crystal & space group & functional & remark & top optical phonon [cm-1] \\
\hline
trigonal magnesium yttrium nickel silicide MgYNi$_{2}$Si$_{2}$ & No. 164 & PBEsol & without LO-TO splitting & 367 \\
cubic sodium calcium cobalt hydride NaCaCoH$_{6}$ & No. 216 & PBEsol & without LO-TO splitting & 1864 \\
TaNbWMo & F-43m & PBEsol & without LO-TO splitting & 243 \\
trigonal tantalum niobium carbide Ta$_{2}$NbC$_{3}$ & No. 164 & PET-OMAD-S (machine-learned potential) & without LO-TO splitting & 683 \\
tetragonal Ca-Cu-Bi compound CaCuBi & No. 129 & SevenNet-l3i5 (machine-learned potential) & without LO-TO splitting & 158 \\
tetragonal Sc-Hf-Cu compound Sc$_{3}$HfCu$_{2}$ & No. 99 & PBEsol & without LO-TO splitting & 204 \\
SrPd4In6 & I-42m & PET-OMat-S (machine-learned potential) & without LO-TO splitting & 194 \\
cubic lithium calcium cobalt hydride LiCaCoH$_{6}$ & No. 216 & vdW-DF-C09 & without LO-TO splitting & 1875 \\
monoclinic AuAsTe & No. 12 & PET-OMAD-S (machine-learned potential) & without LO-TO splitting & 204 \\
CuSn2GaO4 & C2/m & PBEsol & without LO-TO splitting & 640 \\
monoclinic scandium gallium aluminum nitride Sc$_{2}$Ga$_{3}$AlN$_{6}$ & No. 12 & PBEsol & without LO-TO splitting & 678 \\
orthorhombic Mn-Fe-Co compound MnFe$_{3}$Co & No. 44 & MEAM (force field) & without LO-TO splitting & 252 \\
orthorhombic BaAsF & No. 63 & PBEsol & without LO-TO splitting & 244 \\
tetragonal Ti-Mo-Cu compound Ti$_{6}$MoCu & No. 139 & PBEsol & without LO-TO splitting & 254 \\
rhombohedral scandium chromium arsenide ScCrAs$_{2}$ & No. 166 & SevenNet-l3i5 (machine-learned potential) & without LO-TO splitting & 217 \\
Hf3Zr3GaBi2 & P-62m & PBEsol & without LO-TO splitting & 270 \\